Within RPBE, ordered Te-for-Ru substitution (1 per 16 Ru sites) in ruthenium metal (Ru) (#194) (neutral Ru15Te cell of symmetry P-6m2, in tension along [0001], other stresses relaxed) (remark: not checked against measurements; earlier instabilities weren't tested; the pure host has one before its peak) is found to have an ideal strength in tension (first peak of the true stress vs. strain curve) of 29.6 GPa, a critical engineering strain ε_c at peak tensile stress of 11.2 % and a relative change in ideal tensile strength (ITS) compared with the undoped material of -25.7 %.
Within HSE06 on r2SCAN geometries, hexagonal beryllia (BeO) (#186) (wurtzite structure, in tension along [0001], other stresses relaxed) (remark: the same calculation in r2SCAN missed its lab check) is found to have a theoretical tensile strength (estimated at the strain of the r2SCAN stress peak) of 32.6 GPa.
an fcc Cu bicrystal with substitutional P at its Σ5 (310)[001] symmetric tilt boundary (one P atom per 0.20 nm² of boundary, pulled along its normal at 0 K with the lateral lattice held, 40-site bicrystal 3.6 Å across at its narrowest with boundaries 12 Å apart) was studied in RPBE (remark: not checked against measurements; usually a few % past an instability), where its theoretical strength σ_th (maximum normal stress in tension) equals 9.2 GPa.
tetragonal copper dialuminide (CuAl2) (#140) (C16 structure, in tension along [001], other stresses relaxed) was studied in r²SCAN (remark: this method missed its lab check; the functionals may not fail in the same way), where its ideal strength in tension (first peak of the true stress vs. strain curve) equals 7.18 GPa and its σ_ideal/E equals 0.042.
the fcc Ag Σ9 (221)[1-10] symmetric tilt GB (pulled along its normal at 0 K with the lateral lattice held, 80-site bicrystal 5.8 Å across at its narrowest with boundaries 14 Å apart, 450 eV cutoff) was studied in r²SCAN (remark: not checked against measurements; a rearranged structure's, as it gave way in part first, so it may depend much on the loading steps; usually a few % past an instability), where its theoretical strength σ_th (maximum normal stress in tension) equals 8.8 GPa.
Within PBEsol, cubic ruthenium monosilicide (RuSi) (#221) (under a constant hydrostatic pressure of 4 GPa, in tension along [111], other stresses relaxed, stress and strain counted from the hydrostatic state) (remark: not checked against measurements; in r2SCAN an instability sets in before the peak) is found to have an ideal strength in tension (first peak of the true stress vs. strain curve) of 23.9 GPa and a critical engineering strain ε_c at peak tensile stress of 27.5 %.
tetragonal stannous oxide (SnO) (#129) (litharge structure, in tension along [001], other stresses relaxed) was studied in optB88-vdW (remark: the same calculation in r2SCAN+rVV10 missed its lab check), where its ideal strength in tension (first peak of the true stress vs. strain curve) equals 1.62 GPa.